Computed values

compound & space group & system & observed & functional & result \\
\hline
rutile titanium dioxide(100) surface & - & slab thickness = 11.5 Å & TiO2 (rutile, P42/mnm): electron affinity 3.9 eV (approximate) & PBE+U & electron affinity 5.08 eV \\
TiMoN & I-4m2 & under +0.8% of biaxial strain in the (001) plane & - & PBE & cell parameter a 4.280 Å; unit-cell edge length c 7.953 Å \\
Li4CdP2 & R-3m & (11-20) surface, 6.6 Å film & - & PBE+D3(BJ) & electron affinity 3.27 eV \\
lithium tantalum niobium oxide (Li$_{2}$TaNbO$_{6}$) & #146 & - & - & HSE06+D3(BJ) & theoretical bandgap energy 5.06 eV \\